Cu(100), with half a layer of Cl in fourfold hollows (c(2×2)), H2 adsorbed, 1.01 nm² cell / transition-state theory on r²SCAN+rVV10 (remark: not checked against measurements) / log10 of the pre-exponential factor for molecular desorption in s⁻¹ at 250 °C: 11.5 / log10 of the molecular desorption rate constant in s⁻¹ at 150 °C: 12.1 / log10 of the molecular desorption rate constant in s⁻¹ at 250 °C: 12.0 / log10 of the molecular desorption rate constant in s⁻¹ at 350 °C: 11.9 / log10 of the molecular desorption rate constant in s⁻¹ at 450 °C: 11.8
β-Si3N4(0001) with 6.0 OH and 6.0 NH per nm², carrying the product of O-H* + MoO2(acac)2 → O-MoO2(acac)* + Hacac, H2 adsorbed, 1.50 nm² cell / transition-state theory on r²SCAN+rVV10 (remark: not checked against measurements; the slab has a lower form) / log10 of the pre-exponential factor for molecular desorption in s⁻¹ at 250 °C: 12.2 / log10 of the molecular desorption rate constant in s⁻¹ at 150 °C: 12.7 / log10 of the molecular desorption rate constant in s⁻¹ at 250 °C: 12.6 / log10 of the molecular desorption rate constant in s⁻¹ at 350 °C: 12.5 / log10 of the molecular desorption rate constant in s⁻¹ at 450 °C: 12.4